crystal	method	remark	Hirshfeld (stockholder) charge of platinum in the product [e]
the gas-phase oxidative addition PtCl2(CO) + SiH2Cl2 → Pt(SiH2Cl)Cl3(CO)	ωB97X-D3(BJ)	a species has a lower, rearranged form	0.38